1. orthorhombic LiNa$_{2}$F$_{3}$ (#71): PW91 (remark: doubtful: it includes the strain energy of another functional's geometry) energy relative to the composition-weighted average of LiF and NaF in their Fm$\bar{3}$m forms 42.76 meV atom⁻¹
2. B2AsN (P-4m2): DFT (PBEsol) Hill shear modulus 175.5 GPa, Young's modulus E in the Hill approximation 410.1 GPa, highest Gamma-point phonon wavenumber of the calculated cell 940.3 cm⁻¹, energy relative to the composition-weighted average of BN and BAs in their F$\bar{4}$3m forms 714.3 meV atom⁻¹, Hill-averaged Poisson ratio 0.169, polycrystalline longitudinal elastic wave velocity v$_{l}$ 9.522 km/s